Simulation summary

When interstitial O near the Si(110)/SiO<sub>2</sub> interface (1.2 Å into the Si from interface 2, bonded to 2 Si at charge 0, bonded to 2 Si at charge -2) is calculated with r2SCAN (remark: one site in one model; one charge is only metastable; its rebonding leaves an atom further out short of a bond; a charge may be bound only by the small cell; the same calculation in HSE06 missed its lab check), the ε(0/-1) − E<sub>VBM</sub>, Si is 3.38 eV and the ε(-1/-2) − E<sub>VBM</sub>, Si is 0.81 eV. When the reaction Cu(hfac)(vtms)* → Cu(CF3C(O)CC(CF3)O)(vtms)* + H* on Al-terminated θ-CuAl2(001) precovered with 21.9 Cu per nm² (1.83 nm² cell, hfac: hexafluoroacetylacetonate, vtms: vinyltrimethylsilane, SiC5H12) is calculated with rev-vdW-DF2 (remark: this method missed its lab check on clean surfaces' barriers; the surface itself rearranges; counts from the reactant's rearranged layer; the top may be too high, as its layer is in a higher form than the reactant's; the layer is metastable), the transition-state level on the energy profile, with the gas-phase reactant as zero is -0.38 eV. We ran harmonic transition-state theory on optB88-vdW//rev-vdW-DF2 on Si<sub>3</sub>H<sub>8</sub>* → SiH<sub>3</sub>SiH<sub>2</sub>* + SiH<sub>3</sub>* over CoSi(100) terminated by Co and Si, CO precoverage 3.4 nm⁻² (1.17 nm² of surface per periodic cell) (remark: the same calculation in rev-vdW-DF2 missed its lab check on clean surfaces' barriers; the barrier may be too low, as DFT didn't follow the whole path) and found that its base-10 logarithm of the per-site reverse rate constant in s⁻¹ at 300 °C and unit coverages is -2.7 and its log10(reaction probability per collision from the gas) at 300 °C, site blocking by the layer ignored is 0.0. When an O atom (in CH3AlClO3; bonded to C and O; accepting an H bond from O) of the adsorbed product of the step O-AlMeCl* + O3 → O-AlCl(OOOMe)* (earlier: AlMe2Cl monomer binds at O-H and loses Me as CH4) on hydroxylated α-Al<sub>2</sub>O<sub>3</sub>(0001) slab carrying 15.3 bridging OH groups per square nanometer of surface (at a coverage of 0.73/nm²) is calculated with r²SCAN ΔSCF on r²SCAN+rVV10 geometries (remark: its lab check passed, but had no case like this; the product may have lower forms), the ΔBE_initial(O 1s) vs. substrate peak is 3.18 eV. We ran r²SCAN+rVV10 on the etch step (*O)3SiF + CF3(g) → (*O)2SiF(CF3) + *O• (CF3• breaking the Si-O back bond, from the Si side) on α-cristobalite SiO<sub>2</sub>(101) surface with a coverage of 4.9 F/nm² (computational cell spanning 1.63 nm² in the surface plane) (remark: so low a frequency is only rough) and found that its lower bound on the magnitude of the TS imaginary frequency is 69 1/cm. We ran ωB97M-V/SMD//B3LYP-D4 on the aqueous oxidation of the Ge-Si bond of Ge(SiH3)2(OH)-SiH3 (a cluster model of SiGe) by H2O2 with HF (3 further explicit waters, etchant at 1 mol/L, its parts already together, multistep oxidation) (remark: this method missed its lab check; ωB97M-V's barriers for Ge and SiGe are far above those from measured etch rates) and found that its Gibbs free energy barrier at 25 °C (largest rise from the reactants or any preceding minimum) is 71.4 kJ/mol and its log10(k<sub>Eyring</sub>/s⁻¹) per bond at 25 °C with 1 mol/L pre-associated etchant is 0.3. When an O atom (bonded to 2 Si at 1.61 to 1.70 Å with an angle of 161°; 1.7 Å from the defect's centre; at the Si0.5Ge0.5/SiO2 interface at the channel's lower face) at a Si dangling bond (backed by one Ge, one O and one Si) (charge -1; at the Si0.5Ge0.5/SiO2 interface at the channel's lower face) in a stack of HfO<sub>2</sub>/SiO<sub>2</sub>/strained-Si<sub>0.5</sub>Ge<sub>0.5</sub>(001) stack (Si in-plane lattice parameter) is calculated with HSE06 ΔSCF (remark: atoms' shifts narrowly missed their lab check; one small model of the interface; the alloy is an ordered stand-in), the ΔBE (O 1s, same atom, with defect minus without) is -1.03 eV. We ran LC-ωPBE-D3(BJ)/SMD//B3LYP-D4 on the aqueous cleavage of the Ti-N bond of Ti(OOH)(OH)2-NHTi(OH)3 (a cluster model of titanium nitride in peroxide) by F⁻ (3 further explicit waters, etchant at 1 mol/L, a path on which the metal first binds the new group) (remark: this method missed its lab check; the change with temperature is unreliable; the metal has fewer neighbors than in many solids, so may react far more easily than its film; the metal may hold too few waters; ωB97M-V's barriers on metals are below measured ones; forms with a further bridge, which can be much lower, were left out) and found that its common logarithm of the transition-state theory (TST) rate per bond per second in 1 molar etchant at 80 °C is 6.1. We ran r²SCAN on PBEsol geometries on palladium atoms randomly occupying aluminum lattice sites in cubic Al<sub>3</sub>Sc (Pm-3m, no. 221) (12.0 defects per 100 lattice sites, i.e. 16% of the Al sublattice) and found that its approximate Sc share of the projected DOS at the Fermi level is 54 %, its approximate Al share of the projected DOS at the Fermi level is 19 % and its approximate Pd share of the projected DOS at the Fermi level is 26 %. We ran RPBE ΔSCF on r²SCAN+rVV10 geometries on a C atom (in C11H10Co2O5; bonded to H, C and 2 Co) of the adsorbed product of the step CCTBA → CO* + C11H10Co2O5* (CCTBA dissociates at its Co-C bond) on bare Ir(111) (coverage 0.98 per nm²) (remark: not checked against measurements; the product may have lower forms; a charge-transfer final state, so the main line may lie higher) and found that its core-level C 1s binding-energy shift (relative to C bonded to H, C and 2 Co in gaseous CCTBA, after adding the adsorbate-free surface's work function) is -1.33 eV. When Cu on B's site in BN (F-43m) (charge -1, spin 1/2, about Cs symmetry, nucleus: Cu with 4 N at 1.81 to 1.82 Å, part of the defect and with the most spin) is calculated with HSE06, the site spin magnetisation (Voronoi-cell integration) is 0.616 electrons, the integrated s spin density inside the atomic PAW sphere is 0.002 electrons, the N<sub>p</sub>↑ − N<sub>p</sub>↓ in the atom's PAW sphere is 0.029 electrons and the d-orbital spin population in the atom's PAW sphere is 0.560 electrons. We ran LDA on Hf<sub>0.5</sub>Zr<sub>0.5</sub>O<sub>2</sub> in the tetragonal P42/nmc structure with Y replacing 6.25% of the cations and Cl replacing 3.12% of the anions (zero external stress, random alloy modelled by one Hf<sub>15</sub>Zr<sub>15</sub>Y<sub>2</sub>O<sub>62</sub>Cl<sub>2</sub> SQS) (remark: not checked against measurements; the tetragonal cell is distorted, and is tetragonal only on average) and found that its pseudocubic short-axis length is 5.078 Å, its length of the middle pseudocubic axis is 5.082 Å and its length of the longest pseudocubic cell edge is 5.184 Å. When HCOOH* → HCOO* + H* on Ru(0001) with 1.3 chd per nm² (1.59 nm² cell, chd: 1,3-cyclohexadiene) is calculated with harmonic transition-state theory on rev-vdW-DF2 (remark: this method missed its lab check on clean surfaces' barriers; the search may have missed a lower arrangement of the layer), the log10(k<sub>f</sub>/s⁻¹) at 200 °C is 12.9, the log10(k<sub>f</sub>/s⁻¹) at 300 °C is 12.9, the log10(k<sub>f</sub>/s⁻¹) at 400 °C is 13.0 and the base-10 logarithm of the per-site reverse rate constant in s⁻¹ at 300 °C and unit coverages is 2.4. When the bismuth–tellurium complex (BiSi–TeSi) in diamond cubic Si (spin magnetic moments of 0 and 1 μB in charge states +1 and 0, respectively) is calculated with r2SCAN (remark: it has rearranged away from the named sites; depends on the cell's size; such values missed their lab check), the luminescence band width at 0 K for capture of a hole by the defect with charge 0 is 0.06 eV. When the beryllium–silicon complex (BeGa–SiGa) in α-GaN (Cs-symmetric defect, net charge 0) is calculated with PBEsol at r²SCAN's lattice, the mean separation of the defect's silicon atom from 4 neighbouring nitrogen atoms is 1.792 Å and the mean separation of the defect's beryllium atom from 3 neighbouring nitrogen atoms is 1.797 Å. When the reaction Se-Se + H2 → Se-H + H-Se of one molecule with one Se-Se bond in amorphous GeSe<sub>2</sub> network (at one 2.34 Å bond picked as typical, with the attacked Se bonded to 1 Se and 1 Ge, and the leaving Se to 1 Se and 1 Ge at an angle of 102° to the bond, before the molecule comes) is calculated with r²SCAN+rVV10 (remark: a learned potential made the glass), the Bader charge on Se at the site of attack is -0.24 e and the Bader charge on the leaving Se atom is -0.22 e. We ran HISS on substitutional Ti on an Al site near the amorphous Al<sub>2</sub>O<sub>3</sub>/amorphous InGaZnO<sub>4</sub> interface (d = 0.5 Å from interface 2 into a-Al<sub>2</sub>O<sub>3</sub>, local coordination 4 × O) (remark: one site in one model; one charge is only metastable; the same calculation in HSE06 missed its lab check) and found that its thermodynamic transition level ε(+1/0) relative to the valence band maximum of amorphous InGaZnO<sub>4</sub> is 3.97 eV. When a Ga atom (neighbours O at 1.84, 2.00, 2.00 and 2.05 Å; H at 1.64 Å; nearest metal In at 3.29 Å; 1.64 Å from the defect) at an O vacancy with one H 3.3 Å away (charge -1; as H on metal; the missing O was bonded to 1 In and 2 Ga; the metals nearest to the vacant site are In at 1.5 Å, Ga at 1.7 Å, Ga at 2.7 Å, Ga at 3.5 Å and In at 3.7 Å) in In-Ga-O in the amorphous phase (In:Ga at. ratio 1:1) is calculated with HSE06 ΔSCF on r²SCAN geometries (remark: not checked against measurements; a learned potential made the glass; metals trap two of the electrons, and in HSE06 such forms are almost never as stable as charge +1; without the cell's charged background, about 0.2 eV higher per unit of positive charge), the gallium 2p core-level binding energy minus its mean value in the film without defects is 0.11 eV. We ran r2SCAN on a Zn atom (neighbours O at 1.87 and 1.91 Å; nearest metal In at 2.91 Å; 1.84 Å from the defect) at an O vacancy with one H 3.8 Å away (charge 0; as H on metal; the missing O was bonded to 1 In and 2 Zn; the metals nearest to the vacant site are Zn at 1.8 Å, In at 1.9 Å, Zn at 2.1 Å, Zn at 2.5 Å and Zn at 3.2 Å) in low-density a-InGaZnO<sub>4</sub> (ρ = 5.24 g/cm³) (remark: not checked against measurements; a learned potential made the glass; the isotropic part lacks core polarization; this form is never the stable one in HSE06) and found that its isotropic HFCC of ⁶⁷Zn is 202 MHz, its ⁶⁷Zn hyperfine coupling A<sub>xx</sub> (smallest-magnitude principal value) is 192 MHz, its ⁶⁷Zn hyperfine tensor eigenvalue of second-largest magnitude is 197 MHz and its largest-magnitude principal value of the ⁶⁷Zn hyperfine tensor is 217 MHz. We ran ωB97M-V/SMD//B3LYP-D4 on the aqueous cleavage of the Si-O bond of the silicon oxynitride cluster model Si(NH<sub>2</sub>)<sub>2</sub>(OH)-OSiH<sub>3</sub> by HF with H<sub>3</sub>PO<sub>4</sub> (microsolvated by 3 additional H2O, c(preassociated etchant) = 1 mol/L, associative path) (remark: this method missed its lab check; probably overstates the barrier, as another protonated group would leave first) and found that its ΔE‡_elec(gas) contribution to ΔG‡ (25 °C) is 162.5 kJ/mol, its implicit solvation contribution to the free energy barrier at 25 °C is -105.4 kJ/mol, its zero-point correction to the Gibbs free energy barrier at 25 °C is 2.7 kJ/mol, its thermal enthalpy contribution to the Gibbs free energy of activation at 25 °C is -3.1 kJ/mol and its entropic contribution (−TΔS‡) to the Gibbs free energy of activation at 25 °C is 5.4 kJ/mol. We ran PBEsol on HSE06 geometries on N on O's site next to Y on Ti's site in anatase TiO2 (I41/amd) (charge +1, spin 1/2, about Cs symmetry, nucleus: Ti with 5 O at 1.84 to 2.12 Å and 1 N at 1.98 Å, 1.98 Å from the atom with the most spin) and found that its ⁴⁷Ti Fermi contact term a<sub>iso</sub> is 3.34 MHz, its dipolar hyperfine constant T for ⁴⁷Ti (A∥ = a<sub>iso</sub> + 2T) is 0.20 MHz, its ⁴⁷Ti quadrupolar coupling constant is 32.6 MHz and its site spin magnetisation (Voronoi-cell integration) is -0.016 electrons. When interstitial C near the Si(001)/Si<sub>4</sub>O<sub>5</sub>N<sub>2</sub> interface (0.7 Å into the Si from interface 2, bonded to 1 H + 3 Si at charge +2, bonded to 3 Si at charge -2) is calculated with r2SCAN (remark: one site in one model; one charge is only metastable; includes a wider rearrangement of the stack; its rebonding leaves an atom further out short of a bond; not converged with the cell's size; the same calculation in HSE06 missed its lab check), the ε(-1/-2) − E<sub>VBM</sub>, Si is 1.21 eV. We ran r²SCAN+rVV10 with HSE06 band edges on a rhenium dopant on a gallium site (ReGa) in zinc blende GaSb (dopant-favourable growth limit, (Δμ_Re, Δμ_Ga) = (0, -0.42) eV with respect to the elements) (remark: an unsure finite-size correction; not checked against measurements) and found that its ΔE<sub>f</sub>(q = +2) with the Fermi energy at the VBM is 3.36 eV, its ΔE<sub>f</sub>(q = +1) with the Fermi energy at the VBM is 3.04 eV, its ΔE<sub>f</sub>(q = 0) with the Fermi energy at the VBM is 3.02 eV, its ΔE<sub>f</sub>(q = -1) with the Fermi energy at the VBM is 3.86 eV and its midgap formation energy is 3.02 eV. We ran r²SCAN+rVV10//rev-vdW-DF2 on Al–H bond scission in AlH* to give Al* and H* on Al-terminated NiAl(100) (remark: this method puts whole depositions too far uphill) and found that its surface reaction energy ΔE, each adsorbate in its own cell is -0.34 eV. We ran rev-vdW-DF2 on the H in-diffusion saddle point for the Si termination of Mo<sub>3</sub>Si(110) (most weakly bound H adatom at a coverage of 10.3 atoms/nm² (7 per cell), the rest remaining adsorbed, between its most stable surface site and its most stable subsurface site within 2.15 Å of the surface) and found that its frozen-host vibration frequency of the hydrogen atom for the softer of its two modes transverse to the path is 871 1/cm and its H local vibrational mode (LVM) frequency, higher of two normal to the migration path, host frozen is 1839 1/cm. When an O atom (neighbours Ga at 1.84 Å (which has 5 O), Ga at 1.90 Å (5 O), In at 2.12 Å (6 O)) in In-Ga-O in the amorphous phase (In:Ga at. ratio 1:2) (quenched structure 4, no defects) is calculated with HSE06 ΔSCF on r²SCAN geometries (remark: not checked against measurements; a learned potential made the glass), the oxygen 1s core-level binding energy minus its mean value in the film without defects is -0.28 eV. We ran r2SCAN on an O atom (bonded to 1 In and 2 Ga; 2.62 Å from the defect) at interstitial H (charge -1; as H on metal; nearest metals In at 1.8 Å, Ga at 2.0 Å, Zn at 2.0 Å, Ga at 2.8 Å and Ga at 3.1 Å) in amorphous In-Ga-Zn-O (In:Ga:Zn = 3:2:1) (remark: not checked against measurements; a learned potential made the glass; usually not the lowest form at this charge; without the cell's charged background, about 0.2 eV higher per unit of positive charge; with the core hole its sign may differ) and found that its initial-state contribution to the O 1s binding energy shift from the average over O atoms in the defect-free film is 0.19 eV and its initial-state ΔBE(O 1s) vs. the same atom without the defect is -0.12 eV. When the reaction O-H* + ZnEt2 → O-ZnEt* + C2H6 (first ligand exchange) on hydroxylated rutile SnO<sub>2</sub>(110) with 4.7 on-top OH and 4.7 bridging OH per square nanometre (cell cross-section 1.29 nm² parallel to the surface) is calculated with rev-vdW-DF2//r²SCAN+rVV10 (remark: not checked against measurements; sensitive to the slab's thickness), the reaction energy with both reactants and products at infinite separation is -1.27 eV, the ΔE<sub>rxn</sub> from the separated reactants to the separated products, at the most favourable site found is -1.65 eV, the E<sub>rxn</sub> with the gaseous product still adsorbed, relative to the separated reactants is -1.50 eV and the desorption energy of the volatile product is 0.23 eV. When Ga on Al's site next to Mg on Al's site in wurtzite AlN (P63mc) (charge 0, spin 1/2, about Cs symmetry, nucleus: N with 3 Al at 1.88 to 1.89 Å and 1 Ga at 1.95 Å, 2.99 Å from the atom with the most spin) is calculated with PBEsol on HSE06 geometries, the a<sub>iso</sub>(¹⁴N) is 1.78 MHz, the ¹⁴N anisotropic hyperfine constant b (A∥ = a + 2b) is 3.44 MHz, the ¹⁴N NQCC is 1.43 MHz and the site spin magnetisation (Voronoi-cell integration) is 0.067 electrons. We ran LAK + Landauer transport on the W-decorated Σ17 [001](530) symmetric tilt GB of bcc-Mo (substitutional solute on the Mo site, 3.46 atoms nm⁻²) (remark: the same calculation in r2SCAN missed its lab check on pure metals' clean boundaries; the solute hardly binds there; the solute's site lies off the boundary plane; may not be converged) and found that its solute contribution to the specific grain boundary resistance is -0.002 fΩ m², its specific resistance is 0.935 fΩ m², its average reflection probability R is 52.0 % and its Landauer conductance divided by cross-sectional area is 0.5559 ×10¹⁵ S/m². When the band of the symmetric Zn-F stretch of F bonded to two Zn (4 modes per cell) on fluorinated wurtzite ZnO(10-10), with 11.9 F per nm² (1.3 nm² cell) is calculated with PBEsol (remark: such values missed their lab check in r2SCAN+rVV10), the intensity-weighted band center in the harmonic approximation is 428 1/cm. We ran r2SCAN on P on In's site next to Sn on In's site in zinc-blende InP (F-43m) (in its lowest form at each charge) (remark: the pair may not be bound) and found that its minimum principal component of the elastic dipole tensor, charge state +2, Fermi level at the valence band maximum (positive for expansion) is -6.1 eV, its elastic dipole tensor, middle principal component, q = +2, E<sub>F</sub> at VBM, positive if the defect expands the lattice is -5.7 eV and its P<sub>max</sub>(q = +2, E<sub>F</sub> = E<sub>VBM</sub>), largest eigenvalue of the elastic dipole tensor (positive = expansion) is 3.2 eV.